| crystal | symmetry | case | functional | remark | result | lab value |
|---|---|---|---|---|---|---|
| hexagonal Ga$_{2}$S$_{3}$ | - | - | r²SCAN0 | - | theoretical lowest direct bandgap 3.949 eV | Ga2S3 (Cc): band gap 3.2 eV |
| Be$_{2}$Mg$_{3}$Se$_{2}$Te$_{3}$ | #160 | +2% equibiaxial strain in (0001) | HSE06 | - | theoretical lowest direct bandgap 2.330 eV; hole effective mass m$_{h}$* harmonically averaged over directions 0.485 m_0; strain-induced change in total energy 5.481 meV per atom; mean biaxial stress (tension positive) 1.645 GPa | - |
| SrCa2In2As4 | P-1 | P-1 order | PET-OMAD-S (machine-learned potential) | - | highest zone-center phonon frequency of the computed cell 338.5 cm-1; E − E(C2/m ordering) -5.167 meV per atom | - |
| GeSi$_{5}$ | #164 | uniaxial strain ε = -2% along [0001] | r2SCAN | without LO-TO splitting | highest-frequency Γ mode without LO–TO splitting 524 cm-1 | - |
| C$_{7}$H$_{8}$N$_{4}$O | #4 | - | HSE06+D3(BJ) | doubtful: it relaxed to a cell whose proportions differ from the given one's by over 8% | formation energy -0.16 eV atom⁻¹ | - |
| antiperovskite FeCo$_{3}$N | - | uniaxial strain ε = +2.4% along [110] | HSE06 | - | electronic density of states near the Fermi level (within about 0.2 eV) 0.095 states/eV per atom; spin polarisation in the vicinity of the Fermi level -32.86 %; largest local magnetic moment (spin contribution) 3.408 Bohr magnetons | - |
| ordered GaTe$_{0.5}$Se$_{0.25}$S$_{0.25}$ | #6 | - | r²SCAN+D3(BJ) | - | average volume per atom 26.8 Å³ per atom | - |
| Sc$_{2}$PdAg | #225 | - | HSE06 | - | formation energy -0.66 eV atom⁻¹ | - |
| Pd6NiAl | P4/mmm | - | PET-OMat-S (machine-learned potential) | without LO-TO splitting | highest-frequency Γ mode without LO–TO splitting 227 cm-1 | - |
| Tl8Al | I4/mmm | - | HSE06 | - | theoretical E$_{gap}$ 0.00 eV | - |
| RhCu$_{5}$ | #164 | - | MACE-MPA-0 (machine-learned potential) | - | arithmetic mean of the Voigt and Reuss shear moduli 57.09 GPa; isotropic Young's modulus in the Voigt–Reuss–Hill (VRH) scheme 151.5 GPa; elastic stiffness constant C$_{11}$ 245.7 GPa; elastic stiffness constant C$_{12}$ 110.8 GPa; elastic stiffness constant C$_{13}$ 86.27 GPa; elastic stiffness constant C$_{33}$ 254.0 GPa | - |
| MgPtAu$_{6}$ | #139 | - | r2SCAN | - | elastic stiffness constant C$_{33}$ 167.1 GPa; elastic stiffness constant C$_{44}$ 27.32 GPa; Poisson's ratio from the Hill-averaged bulk and shear moduli 0.423; polycrystalline longitudinal elastic wave velocity v$_{l}$ 3.271 km/s; polycrystalline transverse sound velocity 1.197 km/s; Debye temperature derived from elastic moduli 157.1 K | - |